DFT results

Q: What does HSE give for O$_{9}$P$_{2}$Ti$_{2}$ (C2/m, #12)?
A: The lattice thermal conductivity in its best direction at 300 K by the Boltzmann equation in HSE06 is 7.76 W/(m K).

Q: What does HSE give for ordered Ga$_{0.25}$Al$_{0.75}$As (P$\bar{4}$3m, #215)?
A: The lattice thermal conductivity in its best direction at 300 K by the Boltzmann equation in HSE06 is 48.89 W/(m K).

Task: estimate the HSE result for MgN$_{2}$Ti (P2/c, #13) (temperature: 300).
Answer: lattice thermal conductivity in its best direction at 300 K by the Boltzmann equation in HSE06 8.16 W/(m K), mean lattice thermal conductivity with one isotope of each element at 300 K by the Boltzmann equation in HSE06 6.96 W/(m K), share of the heat-carrying phonons' scattering that is by four-phonon collisions at 300 K by the Boltzmann equation in HSE06 21.1 %, free path beyond which half of the heat is carried at 300 K by the Boltzmann equation in HSE06 4.0 nm, lattice thermal conductivity along a at 300 K by the Boltzmann equation in HSE06 5.04 W/(m K) and lattice thermal conductivity along b at 300 K by the Boltzmann equation in HSE06 7.86 W/(m K)

Q: What does HSE give for O$_{2}$RbSc (R$\bar{3}$m, #166) (temperature: 300)?
A: The lattice thermal conductivity in its best direction at 300 K by the Boltzmann equation in HSE06 is 9.41 W/(m K), the mean lattice thermal conductivity with one isotope of each element at 300 K by the Boltzmann equation in HSE06 is 8.30 W/(m K), the share of the heat-carrying phonons' scattering that is by four-phonon collisions at 300 K by the Boltzmann equation in HSE06 is 10.6 %, the free path beyond which half of the heat is carried at 300 K by the Boltzmann equation in HSE06 is 15.8 nm, the lattice thermal conductivity along a at 300 K by the Boltzmann equation in HSE06 is 9.41 W/(m K) and the lattice thermal conductivity along b at 300 K by the Boltzmann equation in HSE06 is 9.41 W/(m K).

Task: estimate the HSE result for Ag2HgSnTe4 (I-4) (temperature: 300).
Answer: lattice thermal conductivity in its best direction at 300 K by the Boltzmann equation in HSE06 1.11 W/(m K), mean lattice thermal conductivity with one isotope of each element at 300 K by the Boltzmann equation in HSE06 1.08 W/(m K), share of the heat-carrying phonons' scattering that is by four-phonon collisions at 300 K by the Boltzmann equation in HSE06 28.3 %, free path beyond which half of the heat is carried at 300 K by the Boltzmann equation in HSE06 83.4 nm, lattice thermal conductivity along a at 300 K by the Boltzmann equation in HSE06 1.06 W/(m K) and lattice thermal conductivity along b at 300 K by the Boltzmann equation in HSE06 1.06 W/(m K)

Q: What does HSE give for CuTe$_{2}$Tm (P3m1, #156)?
A: The lattice thermal conductivity in its best direction at 300 K by the Boltzmann equation in HSE06 is 2.92 W/(m K).